Computed values

Q: What does HSE06 on r2SCAN geometries give for a Zn atom (bonded to 4 O at 1.88 to 2.02 Å) in a-InGaZnO₄ at a low density of 5.53 g/cm³ (defect-free, quenched sample 4) (remark: such values missed their lab check; a learned potential made the glass)?
A: The quadrupole coupling C_Q of ⁶⁷Zn is -19.9 MHz.